{"formula": "HfWO5", "sg": "Pmn21", "case": "-0.5% biaxial strain in the (010) plane", "xc": "PET-OMat-S (machine-learned potential)", "total energy per atom referenced to zero strain [meV/atom]": 0.798, "average in-plane stress (σxx + σyy)/2 (tensile > 0) [GPa]": -1.815}
{"formula": "monoclinic Ti₄NbN₅", "sg": "C2/m", "xc": "DFT (PBE)", "mean atomic volume [Å3/atom]": 9.8}
{"formula": "cubic Hf3N4", "sg": "I-43d", "xc": "RPBE", "conduction-band effective mass [m_e]": 0.37}
{"formula": "cubic AuGe₂", "sg": "Fm3̄m", "xc": "DFT (PBEsol)", "ρ [g/cm3]": 9.467, "avg. NN distance rNN [Å]": 2.691, "cell parameter a [Å]": 6.215, "average of the 4 shortest interatomic distances from the Ge site [Å]": 2.691}